an O vacancy with added Cl near the interface of amorphous SiO2 on β-Ga2O3(-201), 1.0 Å into the β-Ga2O3 from interface 1 / r2SCAN (remark: one site in one model; shallow levels aren't counted) / stable charge across the gap of β-Ga2O3 1 e